With r2SCAN+U, we obtain for cubic BaCu3Pd4O12 (Im-3) a minimum copper–oxygen bond distance d_min of 1.93 Å, a minimum palladium–oxygen bond distance d_min of 2.02 Å and a minimum barium–oxygen bond distance d_min of 2.75 Å.
With DFT-r2SCAN, we obtain for orthorhombic Ba4Pd3Ga (Pmm2) a Ba 5d projected DOS at the Fermi level (states/eV per Ba atom) of 0.54, a Pd 4d projected DOS at the Fermi level (states/eV per Pd atom) of 0.13, a Ga 4s projected DOS at the Fermi level (states/eV per Ga atom) of 0.021 and a Ga 4p projected DOS at the Fermi level (states/eV per Ga atom) of 1.16.
Calculations on cubic Tl4SrZn3F12 (Im-3m) with r2SCAN + spin-orbit coupling yield a magnitude of the valence-band spin splitting of 0.00 meV, a valence-band spin-splitting coefficient α of 0.00 eV Å, a spin-orbit-induced spin splitting in the conduction band of 0.00 meV and a spin-splitting coefficient αCB of 0.00 eV Å.
With r2SCAN+rVV10 shifted to the HSE06 gap, we obtain for monoclinic BiMnSe2I (C2/m) a refractive index at 28° from [001] at a wavelength of 589 nm of 3.30, an index of refraction at 42° to the a-axis for a wavelength of 589 nm of 3.70 and a refractive index at 589 nm in a direction 30° from the b axis of 3.74.
Calculations on orthorhombic Ba2MgNpS5 (Cmc2_1) with r2SCAN+rVV10 yield an E_above_hull of 18 meV atom⁻¹, an energy of cohesion of 5.06 eV atom⁻¹, a crystal density of 4.87 g/cm3 and a formation energy E_f calculated with spin–orbit coupling (SOC) of -2.103 eV atom⁻¹.
With r2SCAN+U, we obtain for LaCeBr6 (P-6) an electric field gradient Vzz at La of -4.34 ×10²¹ V/m², a lanthanum electric field gradient (EFG) asymmetry parameter of 0.00, a La quadrupolar coupling constant CQ (absolute value) of 21.6 MHz and a highest nuclear quadrupole resonance frequency of lanthanum of 4.63 MHz.
With DFT-r2SCAN, we obtain for tetragonal TaPd5P (P4/mmm) a mean interband ε″ (800–2500 nm) of 32.
With DFT-r2SCAN, we obtain for rhombohedral Ti3Rh4In (R-3m) a CIELAB lightness L* of 73, a colour parameter a* of 1, a colour coordinate b* of -4 and a CIELAB chroma C* of 4.
With DFT-r2SCAN, we obtain for Cu6Au2Ge (P2/m) an electric field gradient Vzz at Ge of 9.50 ×10²¹ V/m², a germanium electric field gradient (EFG) asymmetry parameter of 0.86, a Ge quadrupolar coupling constant CQ (absolute value) of 45.0 MHz and a highest nuclear quadrupole resonance frequency of germanium of 7.03 MHz.
With DFT-r2SCAN, we obtain for orthorhombic MoCrB3 (Cmcm) a Drude plasma energy ħΩ_p of 2.72 eV, a vF,rms of 2.70 ×10⁵ m/s, a figure of merit ρ0λ of 19.6 ×10⁻¹⁶ Ω m², a plasma frequency along the direction where it is lowest of 1.98 eV, a max. plasma freq. of 3.07 eV and a ρλ along the most favorable axis of 16.2 ×10⁻¹⁶ Ω m².
With DFT-HSE06, we obtain for triclinic C10H20N2O3 (P1) a calculated bandgap of 6.5 eV.
With DFT-r2SCAN, we obtain for hexagonal BaAuSn (P-6m2) (remark: metallic, and in good metals electrons carry most of the heat) a B/G of 2.40, a longitudinal acoustic velocity of 2.84 km/s, a speed of sound (transverse waves) of 1.47 km/s, an average sound speed v_avg of 1.65 km/s, a Debye temperature of 155 K and a minimum lattice thermal conductivity of 0.32 W/m·K.